amorphous boron-nitrogen-hydrogen (39 at.% B, 26 at.% N and 35 at.% H, mass density 2.630 g cm⁻³) by r2SCAN+rVV10 (remark: a learned potential made the glass) => E-modulus 397 GPa, average coordination number 4.20, mean bond length 1.575 Å, per-atom formation energy -0.329 eV atom⁻¹, pressure P 33 GPa
amorphous silicon-carbon-nitrogen-hydrogen (52 at.% Si, 10 at.% C, 29 at.% N and 9 at.% H, mass density 2.494 g cm⁻³) by r2SCAN+rVV10 (remark: a learned potential made the glass) => E-modulus 170 GPa, mean bond length 1.937 Å, per-atom formation energy -0.400 eV atom⁻¹, pressure P -3.4 GPa
amorphous silicon-carbon-hydrogen (25 at.% Si, 48 at.% C and 27 at.% H, mass density 2.115 g cm⁻³) by r2SCAN+rVV10 (remark: a learned potential made the glass) => E-modulus 145 GPa, mean bond length 1.823 Å, per-atom formation energy 0.186 eV atom⁻¹, pressure P -2.5 GPa
a-Si-N-C (25 at.% N and 14 at.% C, balance Si, mass density 2.700 g cm⁻³) by r2SCAN+rVV10 (remark: a learned potential made the glass) => E-modulus 199 GPa, mean bond length 1.988 Å, per-atom formation energy -0.288 eV atom⁻¹, pressure P -3.0 GPa